Computed values

When L10 PdMn [#123] is calculated with r²SCAN, the DOS at EF is 0.11 per eV per atom.
When Sn₄PtPd₃Ca₂ [#115] is calculated with r²SCAN, the DOS at EF is 0.41 per eV per atom.